r²SCAN gives trigonal Y2Au12Si7 (P-3, No. 147) a plasma frequency of 3.24 eV, a rms Fermi velocity of 4.81 ×10⁵ m/s, a resistivity times mean free path of 25.2 ×10⁻¹⁶ Ω m², a lowest plasma frequency of 2.74 eV, a highest plasma frequency of 4.07 eV and a resistivity times mean free path along best axis of 16.8 ×10⁻¹⁶ Ω m².
r²SCAN predicts that tetragonal Sr2Zn3GaSn4 (P-4m2, No. 115) has a plasma frequency of 4.96 eV, a rms Fermi velocity of 10.1 ×10⁵ m/s, a resistivity times mean free path of 22.3 ×10⁻¹⁶ Ω m², a lowest plasma frequency of 1.32 eV, a highest plasma frequency of 6.01 eV and a resistivity times mean free path along best axis of 15.5 ×10⁻¹⁶ Ω m².
r²SCAN gives orthorhombic TaFeNiRu (Pmmm, No. 47) a plasma frequency of 4.77 eV, a rms Fermi velocity of 4.95 ×10⁵ m/s, a resistivity times mean free path of 11.4 ×10⁻¹⁶ Ω m², a lowest plasma frequency of 4.43 eV, a highest plasma frequency of 5.04 eV and a resistivity times mean free path along best axis of 10.0 ×10⁻¹⁶ Ω m².
r²SCAN predicts that La2Ni3RuGe4 (P-4m2) has a plasma frequency of 3.59 eV, a rms Fermi velocity of 4.48 ×10⁵ m/s, a resistivity times mean free path of 17.7 ×10⁻¹⁶ Ω m², a lowest plasma frequency of 1.56 eV, a highest plasma frequency of 4.26 eV and a resistivity times mean free path along best axis of 12.5 ×10⁻¹⁶ Ω m².
r²SCAN gives tetragonal ScTiNb (P4/nmm, No. 129) a plasma frequency of 2.83 eV, a rms Fermi velocity of 2.76 ×10⁵ m/s, a resistivity times mean free path of 17.6 ×10⁻¹⁶ Ω m², a lowest plasma frequency of 1.45 eV, a highest plasma frequency of 3.31 eV and a resistivity times mean free path along best axis of 13.2 ×10⁻¹⁶ Ω m².
r²SCAN predicts that Pd2AgAu3 (Fddd) has a plasma frequency of 6.07 eV, a rms Fermi velocity of 8.90 ×10⁵ m/s, a resistivity times mean free path of 12.3 ×10⁻¹⁶ Ω m², a lowest plasma frequency of 5.92 eV, a highest plasma frequency of 6.20 eV and a resistivity times mean free path along best axis of 11.8 ×10⁻¹⁶ Ω m².
r²SCAN gives monoclinic ScZr3C4 (P2/c, No. 13) a plasma frequency of 4.79 eV, a rms Fermi velocity of 6.29 ×10⁵ m/s, a resistivity times mean free path of 14.0 ×10⁻¹⁶ Ω m², a lowest plasma frequency of 4.68 eV, a highest plasma frequency of 4.88 eV and a resistivity times mean free path along best axis of 13.8 ×10⁻¹⁶ Ω m².
r²SCAN gives ScCoSn2 (Cmcm) a plasma frequency of 3.22 eV, a rms Fermi velocity of 4.35 ×10⁵ m/s, a resistivity times mean free path of 22.2 ×10⁻¹⁶ Ω m², a lowest plasma frequency of 2.64 eV, a highest plasma frequency of 3.54 eV and a resistivity times mean free path along best axis of 19.6 ×10⁻¹⁶ Ω m².
r²SCAN gives monoclinic Mo6Fe3PtN2 (P21, No. 4) a plasma frequency of 1.38 eV, a rms Fermi velocity of 1.36 ×10⁵ m/s, a resistivity times mean free path of 39.9 ×10⁻¹⁶ Ω m², a lowest plasma frequency of 1.32 eV, a highest plasma frequency of 1.44 eV and a resistivity times mean free path along best axis of 37.0 ×10⁻¹⁶ Ω m².
r²SCAN predicts that hexagonal Zr5Ga (P-62m, No. 189) has a plasma frequency of 2.51 eV, a rms Fermi velocity of 2.70 ×10⁵ m/s, a resistivity times mean free path of 21.9 ×10⁻¹⁶ Ω m², a lowest plasma frequency of 2.34 eV, a highest plasma frequency of 2.81 eV and a resistivity times mean free path along best axis of 19.0 ×10⁻¹⁶ Ω m².
r²SCAN predicts that Er2FeC4 (Ibam) has a plasma frequency of 0.43 eV, a rms Fermi velocity of 2.03 ×10⁵ m/s, a resistivity times mean free path of 579 ×10⁻¹⁶ Ω m², a lowest plasma frequency of 0.34 eV, a highest plasma frequency of 0.56 eV and a resistivity times mean free path along best axis of 365 ×10⁻¹⁶ Ω m².
r2SCAN+rVV10 gives monoclinic FePtSe4 (C2/m, No. 12) a plasma frequency of 2.25 eV, a rms Fermi velocity of 3.44 ×10⁵ m/s, a resistivity times mean free path of 36.4 ×10⁻¹⁶ Ω m², a lowest plasma frequency of 1.76 eV, a highest plasma frequency of 2.78 eV and a resistivity times mean free path along best axis of 23.3 ×10⁻¹⁶ Ω m².
r2SCAN+rVV10 gives Bi3Se3S (P21/m) a plasma frequency of 3.62 eV, a rms Fermi velocity of 6.31 ×10⁵ m/s, a resistivity times mean free path of 26.1 ×10⁻¹⁶ Ω m², a lowest plasma frequency of 1.74 eV, a highest plasma frequency of 4.85 eV and a resistivity times mean free path along best axis of 16.2 ×10⁻¹⁶ Ω m².
r²SCAN gives base-centered orthorhombic (BCO) nickel titanium a plasma frequency of 2.94 eV, a rms Fermi velocity of 3.54 ×10⁵ m/s, a resistivity times mean free path of 21.4 ×10⁻¹⁶ Ω m², a lowest plasma frequency of 2.54 eV, a highest plasma frequency of 3.25 eV and a resistivity times mean free path along best axis of 18.2 ×10⁻¹⁶ Ω m².
r²SCAN predicts that Sc2MgGaN (P4/mmm) has a plasma frequency of 1.26 eV, a rms Fermi velocity of 3.82 ×10⁵ m/s and a resistivity times mean free path of 148 ×10⁻¹⁶ Ω m².
r²SCAN gives rhombohedral Mg4PtAg2 (R-3m, No. 166) a plasma frequency of 5.73 eV, a rms Fermi velocity of 8.38 ×10⁵ m/s, a resistivity times mean free path of 13.5 ×10⁻¹⁶ Ω m², a lowest plasma frequency of 4.88 eV, a highest plasma frequency of 6.11 eV and a resistivity times mean free path along best axis of 12.3 ×10⁻¹⁶ Ω m².